DFT results

FeAsP (space group P2/m) / r²SCAN / electron mass (at 8° from the normal to the bc plane): 0.93 m_e / electron mass (along b): 1.1 m_e / electron mass (at 8° from c): 2.9 m_e
WSiO5 (space group C2/c) / r²SCAN / bulk over shear modulus: 1.38 / longitudinal sound speed: 5.49 km/s / transverse sound speed: 3.34 km/s / mean sound speed: 3.69 km/s / Debye temperature: 472 K / minimum lattice thermal conductivity: 1.3 W/(m K)
BaSrZn4 (space group Imm2) / r²SCAN / states at the Fermi level per eV per atom of its element (Ba 5d): 0.88 / states at the Fermi level per eV per atom of its element (Sr 4d): 0.68 / states at the Fermi level per eV per atom of its element (Zn 3d): 0.005
Y3MgRhIr2Sn2 (space group Amm2) / r²SCAN / energy of formation: -0.84 eV per atom
FrBrCl2 (space group R-3m, rhombohedral) / r2SCAN+rVV10 / mean Bader charge (Fr): 0.89 e / mean Bader charge (Br): 0.10 e / mean Bader charge (Cl): -0.50 e
Ba3Ag2Au (space group Cmmm, orthorhombic) / r²SCAN / computed band gap: 0.00 eV
Zr2TiNi3PdAs4 (space group Pm, monoclinic) / r²SCAN / electrons per atom (filled shells, Zr 4d): 3.1 / band centre from the Fermi level (filled shells, Zr 4d): -3.11 eV / electrons per atom (filled shells, Ti 3d): 2.9 / band centre from the Fermi level (filled shells, Ti 3d): -2.34 eV / electrons per atom (filled shells, Ni 3d): 8.9 / band centre from the Fermi level (filled shells, Ni 3d): -2.27 eV
BaSnRuO6 (space group P-31c, trigonal), 99Ru Mössbauer spectrum / r²SCAN / isomer shift against Ru metal (Ru): 0.31 mm/s / quadrupole coupling (Ru): -1.03 mm/s / field gradient Vzz (Ru): -13.3 ×10²¹ V/m² / field gradient's asymmetry (Ru): 0.09